First-principles data

Calculations on Co3V2MgSb3 (Cc) with DFT (r2SCAN) yield an elastic tensor component C44 of 83.2 GPa, an elastic tensor component C55 of 82.7 GPa, an elastic tensor component C66 of 77.5 GPa, an elastic tensor component C15 of -8.2 GPa, an elastic tensor component C25 of 7.2 GPa and an elastic tensor component C35 of -1.4 GPa.
Calculations on AuCaF6 (P-1) with DFT (r2SCAN) yield an elastic tensor component C44 of 58.1 GPa, an elastic tensor component C55 of 27.2 GPa, an elastic tensor component C66 of 10.7 GPa, an elastic tensor component C14 of 12.1 GPa, an elastic tensor component C15 of 2.2 GPa and an elastic tensor component C16 of 4.2 GPa.
Calculations on VInO4 (Pnc2) with DFT (r2SCAN) yield an elastic tensor component C44 of 28.6 GPa, an elastic tensor component C55 of 56.8 GPa and an elastic tensor component C66 of 99.4 GPa.
Calculations on Ba4Lu6O13 (Iba2) with DFT (r2SCAN) yield an elastic tensor component C11 of 195 GPa, an elastic tensor component C12 of 71.3 GPa, an elastic tensor component C13 of 59.0 GPa, an elastic tensor component C22 of 180 GPa, an elastic tensor component C23 of 69.1 GPa and an elastic tensor component C33 of 190 GPa.
With DFT (r2SCAN), we obtain for PtTi5Sb2 (I4/mcm) an elastic tensor component C11 of 242 GPa, an elastic tensor component C12 of 101 GPa, an elastic tensor component C13 of 68.5 GPa, an elastic tensor component C33 of 243 GPa, an elastic tensor component C44 of 48.1 GPa and an elastic tensor component C66 of 83.2 GPa.
With r2SCAN+rVV10, we obtain for Sn2Sr5P6 (Pbam) an elastic tensor component C11 of 88.5 GPa, an elastic tensor component C12 of 37.0 GPa, an elastic tensor component C13 of 21.9 GPa, an elastic tensor component C22 of 84.8 GPa, an elastic tensor component C23 of 27.4 GPa and an elastic tensor component C33 of 105 GPa.
Calculations on C7H11NO4 (P21) with r2SCAN+rVV10 yield an elastic tensor component C46 of 3.4 GPa.
Calculations on Rh2O3(III)-type In2O3 with DFT (r2SCAN) yield an elastic tensor component C11 of 298 GPa, an elastic tensor component C12 of 119 GPa, an elastic tensor component C13 of 143 GPa, an elastic tensor component C22 of 259 GPa, an elastic tensor component C23 of 126 GPa and an elastic tensor component C33 of 260 GPa.
With DFT (r2SCAN), we obtain for Zn2CoBaGe (P4/mmm) an elastic tensor component C11 of 162 GPa, an elastic tensor component C12 of 17.0 GPa, an elastic tensor component C13 of 15.8 GPa, an elastic tensor component C33 of 180 GPa, an elastic tensor component C44 of 23.4 GPa and an elastic tensor component C66 of 24.3 GPa.
Calculations on CuCN2 (Cmcm) with DFT (r2SCAN) yield an elastic tensor component C11 of 215 GPa, an elastic tensor component C12 of 23.2 GPa, an elastic tensor component C13 of 56.2 GPa, an elastic tensor component C22 of 42.2 GPa, an elastic tensor component C23 of 16.6 GPa and an elastic tensor component C33 of 210 GPa.
With r2SCAN+rVV10, we obtain for ZrAg3Te4 (P-43m) an elastic tensor component C11 of 34.2 GPa, an elastic tensor component C12 of 12.1 GPa and an elastic tensor component C44 of 2.0 GPa.
Calculations on Sr2RhSn2 (C2/m) with DFT (r2SCAN) yield an elastic tensor component C46 of 6.5 GPa.
Calculations on CrLaSe3 (Pnma) with DFT (r2SCAN) yield an elastic tensor component C44 of 46.7 GPa, an elastic tensor component C55 of 39.3 GPa and an elastic tensor component C66 of 56.9 GPa.
Calculations on SrLaO4 (Cm) with DFT (r2SCAN) yield an elastic tensor component C46 of -0.8 GPa.
Calculations on Sc3Se (Pnma) with DFT (r2SCAN) yield an elastic tensor component C44 of 40.7 GPa, an elastic tensor component C55 of 52.8 GPa and an elastic tensor component C66 of 66.4 GPa.
With DFT (r2SCAN), we obtain for Ba2Ir2Si2B (C2/m) an elastic tensor component C11 of 162 GPa, an elastic tensor component C12 of 38.1 GPa, an elastic tensor component C13 of 32.9 GPa, an elastic tensor component C22 of 149 GPa, an elastic tensor component C23 of 41.2 GPa and an elastic tensor component C33 of 87.5 GPa.
With DFT (r2SCAN), we obtain for InPd3Ba2 (R-3m) an elastic tensor component C11 of 90.7 GPa, an elastic tensor component C12 of 36.4 GPa, an elastic tensor component C13 of 53.2 GPa, an elastic tensor component C33 of 115 GPa, an elastic tensor component C44 of 8.9 GPa and an elastic tensor component C14 of 2.1 GPa.
With r2SCAN+rVV10, we obtain for TmTe3 (Cmcm) an elastic tensor component C44 of 14.4 GPa, an elastic tensor component C55 of 53.9 GPa and an elastic tensor component C66 of 15.6 GPa.
With DFT (r2SCAN), we obtain for AuY4TeS2 (P2/m) an elastic tensor component C44 of 56.8 GPa, an elastic tensor component C55 of 58.9 GPa, an elastic tensor component C66 of 39.2 GPa, an elastic tensor component C15 of -19.9 GPa, an elastic tensor component C25 of 24.5 GPa and an elastic tensor component C35 of -4.0 GPa.
Calculations on TcBr2 (C2/m) with r2SCAN+rVV10 yield an elastic tensor component C11 of 25.1 GPa, an elastic tensor component C12 of 17.3 GPa, an elastic tensor component C13 of 8.8 GPa, an elastic tensor component C22 of 110 GPa, an elastic tensor component C23 of 10.1 GPa and an elastic tensor component C33 of 25.2 GPa.
With DFT (r2SCAN), we obtain for Al4Ni2YLa (Amm2) an elastic tensor component C11 of 155 GPa, an elastic tensor component C12 of 74.8 GPa, an elastic tensor component C13 of 51.5 GPa, an elastic tensor component C22 of 170 GPa, an elastic tensor component C23 of 51.0 GPa and an elastic tensor component C33 of 121 GPa.
Calculations on IrInSr2O6 (C2/m) with DFT (r2SCAN) yield an elastic tensor component C46 of -12.4 GPa.
With DFT (r2SCAN), we obtain for NbZr4C5 (I4/mmm) an elastic tensor component C11 of 483 GPa, an elastic tensor component C12 of 135 GPa, an elastic tensor component C13 of 112 GPa, an elastic tensor component C33 of 518 GPa, an elastic tensor component C44 of 177 GPa and an elastic tensor component C66 of 197 GPa.
With DFT (r2SCAN), we obtain for MnMgN2 (R-3m) an elastic tensor component C11 of 469 GPa, an elastic tensor component C12 of 99.1 GPa, an elastic tensor component C13 of 95.4 GPa, an elastic tensor component C33 of 447 GPa, an elastic tensor component C44 of 159 GPa and an elastic tensor component C14 of 5.8 GPa.
Calculations on Co2La5 (C2/c) with DFT (r2SCAN) yield an elastic tensor component C11 of 58.7 GPa, an elastic tensor component C12 of 23.4 GPa, an elastic tensor component C13 of 26.5 GPa, an elastic tensor component C22 of 57.9 GPa, an elastic tensor component C23 of 24.2 GPa and an elastic tensor component C33 of 63.8 GPa.
With DFT (r2SCAN), we obtain for Zn6Au2Ir (C2/m) an elastic tensor component C46 of 3.7 GPa.
Calculations on SrLaCuS3 (Pnma) with DFT (r2SCAN) yield an elastic tensor component C11 of 124 GPa, an elastic tensor component C12 of 33.4 GPa, an elastic tensor component C13 of 50.4 GPa, an elastic tensor component C22 of 124 GPa, an elastic tensor component C23 of 47.1 GPa and an elastic tensor component C33 of 104 GPa.
Calculations on SnY6P2S3 (C2/m) with DFT (r2SCAN) yield an elastic tensor component C46 of -11.2 GPa.
With r2SCAN+rVV10, we obtain for Bi6Y5Ca (C2/m) an elastic tensor component C46 of 18.8 GPa.
With DFT (r2SCAN), we obtain for Ta3GeN (Cmcm) an elastic tensor component C44 of 73.4 GPa, an elastic tensor component C55 of 128 GPa and an elastic tensor component C66 of 150 GPa.
Calculations on CaSr12Ba5 (Cmmm) with DFT (r2SCAN) yield an elastic tensor component C11 of 14.7 GPa, an elastic tensor component C12 of 8.6 GPa, an elastic tensor component C13 of 10.3 GPa, an elastic tensor component C22 of 24.0 GPa, an elastic tensor component C23 of 1.2 GPa and an elastic tensor component C33 of 21.8 GPa.
With DFT (r2SCAN), we obtain for Sc5GeS4 (I4/m) an elastic tensor component C16 of 23.3 GPa.